VFe14Ge in Cmmm by DFT (r2SCAN) -> density ρ 7.89 g cm⁻³, formation energy with respect to competing phases 15 meV atom⁻¹, atomization energy per atom 4.67 eV per atom, DOS(E<sub>F</sub>) 0.56 per eV per atom
trigonal Pd-Ag compound Pd<sub>7</sub>Ag<sub>2</sub> in P-31m by DFT (r2SCAN) -> V/N 15 Å3/atom